Task: estimate the r²SCAN result for the (100) surface of LaNi₂Si₂ in No. 139 (no spin).
Answer: vacuum work function 3.95 eV

Task: estimate the r²SCAN+rVV10 result for Zr₃BiH₅ in No. 129 (no spin).
Answer: mean atomic volume 12.2 Å3/atom

When MoO3 (Pnma) is measured, the ionisation energy is 9.5 eV and the electron affinity is 6.4 eV.
Task: estimate the r²SCAN+rVV10 result for the (010) surface of MoO₃ in No. 46.
Answer: ionization potential (semilocal DFT) 8.47 eV and semilocal EA 6.14 eV

Task: estimate the r²SCAN+rVV10 result for CaLuPt in No. 63.
Answer: E_form -0.84 eV per atom

Task: estimate the r²SCAN+rVV10 result for Cd₂OBr₂ in No. 164.
Answer: theoretical density 6.29 g/cm^3 and cohesive energy per atom 2.72 eV per atom

Task: estimate the HSE result for TlCuBeSe2 in Cmme.
Answer: calculated E_g (direct) 1.58 eV

Task: estimate the HSE result for the (111) face of diamond strained by −3% with two-thirds of its sites occupied by fluorine and one-third by hydrogen.
Answer: ionisation potential 7.12 eV and electron affinity (E_vac − E_C) 1.79 eV

Q: What does HSE give for stannite CuZn₂GaSe₄?
A: The calculated bandgap is 1.86 eV.

Task: estimate the GGA-PBE result for the (100) surface of Cu₂ZrGa in No. 225.
Answer: surface energy per unit area 1.62 J m⁻²

Q: What does r²SCAN give for Be₇Te₅Se₂ in No. 4?
A: The high-frequency dielectric constant ε_∞ (r2SCAN) is 6.58.

Q: What does PBE-D4 give for Cu(pyrazine)2SnF6?
A: The PLD is 3.66 Å, the E_b(CO₂) is 57.9 kJ/mol and the E_b(C₂H₂) is 62.7 kJ/mol.

Task: estimate the r²SCAN result for AcGaGe in No. 194.
Answer: theoretical density 8.04 g/cm^3, cohesive energy per atom 4.17 eV per atom and D(E_F) 0.335 per eV per atom

Task: estimate the r²SCAN result for Rb₂ZnO₂ in No. 72.
Answer: theoretical density 4.72 g/cm^3, energy relative to competing phases 8 meV/atom and cohesive energy per atom 3.14 eV per atom

Task: estimate the GGA-PBE result for the (101) surface of LaRu2B2 in Fddd.
Answer: vacuum work function 3.53 eV

Q: What does r²SCAN give for CdTa(BF₄)F₆ in No. 14?
A: The calculated bandgap is 6.74 eV.

Task: estimate the r²SCAN result for Be₅Al₃B₄H in No. 160 (no spin).
Answer: mean atomic volume 9.2 Å3/atom

Q: What does r²SCAN give for ZnTe doped to 10^19.3 cm⁻³ with phosphorus and grown at 1000 °C in 10^0 bar of hydrogen with the anion chemical potential a fraction 0 of the way from the anion-poor to the anion-rich limit (remark: in holes, at the solubility limit)?
A: The log10 of the maximum achievable doping in cm⁻³ is 20.34.

Task: estimate the r²SCAN result for the (112) surface of DyIrSi₃ in No. 107.
Answer: surface energy per unit area 1.41 J m⁻²

Task: estimate the r²SCAN result for Sr₃GdAl₈ in No. 160.
Answer: E_form -0.33 eV per atom

Task: estimate the RPBE result for Pt on Rh(111) at 25 °C and 1 Pa with −2% applied strain.
Answer: lowest energy of exchange with the subsurface layer 0.46 eV, O + H activation energy E_a 0.78 eV and OH + H reaction barrier 0.21 eV

Task: estimate the HSE result for AgMg2InTe4 in Pmn21.
Answer: calculated bandgap 2.02 eV

Q: What does r²SCAN+rVV10 give for AsTe3 in C2?
A: The E_form is 0.04 eV per atom.

Task: estimate the HSE result for Bi2ThO4Se in P4/mmm.
Answer: calculated bandgap 0.77 eV

Task: estimate the r²SCAN result for Ag₂Si₄O₉ in No. 1.
Answer: mean atomic volume 15.3 Å3/atom